DFT results

## glassy InGaZnO4, O atom (bonded to 1 In and 2 Ga; 2.80 Å from the defect) at an O vacancy (charge +2; the missing O was bonded to 1 In, 2 Ga and 1 Zn; nearest metals Ga at 2.3 Å, In at 2.4 Å, Ga at 2.5 Å, Ga at 2.8 Å and Zn at 2.9 Å)
r2SCAN results
remark: such values missed their lab check; a learned potential made the glass
quadrupole coupling C_Q of ¹⁷O: 5.81 MHz
field-gradient asymmetry η: 0.07